Formula & Space group & Case & Functional & Remark & Result \\
\hline
ordered Mg0.6Zn0.4O & #166 & - & DFT (r2SCAN) & doubtful: it includes the strain energy of another functional's geometry & E_f -2.39 eV atom⁻¹ \\
zinc-blende aluminum phosphide & #216 & +2% (111) biaxial strain & GFN1-xTB (tight binding) & - & ΔE vs. the undeformed cell 7.307 meV per atom; average in-plane stress (σ_xx + σ_yy)/2 (tensile > 0) 2.701 GPa \\
ordered In0.5Al0.5P & #166 & - & DFT (LDA) & - & density of states within about 0.2 eV of the Fermi energy 0.480 states/eV per atom; average v_F 5.949 10⁵ m/s \\
Ge2Hf2NiPt & #115 & +1% (001) biaxial strain & DFT (PBEsol) & - & ΔE vs. the undeformed cell 2.472 meV per atom; average in-plane stress (σ_xx + σ_yy)/2 (tensile > 0) 2.229 GPa \\
ordered GeZr0.5Ti0.5O3 & #107 & - & MACE-MPA-0 (machine-learned potential) & without LO-TO splitting & highest Γ-point phonon frequency 845 cm-1 \\
ordered SnS0.5Se0.5 & #166 & - & DFT (LDA) & - & E_f -0.43 eV atom⁻¹ \\
ordered BaZr0.5Ti0.5O3 & #99 & -2% [100] uniaxial strain & DFT (LDA) & - & length of lattice vector c 4.148 angstrom; ρ_calc 6.412 g cm⁻³; average nearest-neighbor distance 2.104 angstrom; shortest Ti–neighbor distance in the first coordination shell 1.802 angstrom; longest Ti bond length in the first coordination shell 1.938 angstrom; strain averaged over the two transverse directions 0.573 % \\
Li2PbNSb & P4/mmm & - & DFT (PBE) & - & density of states within about 0.2 eV of the Fermi energy 0.653 states/eV per atom \\